At the RPBE level, HfVO4 (Pc) (spins alternating (001) planes) shows a calculated E_gap of 0.0 eV. At the LDA level, fluorite-type NiSi2 shows a softest optical mode frequency at q = 0 (negative if unstable) of 313.5 cm^-1.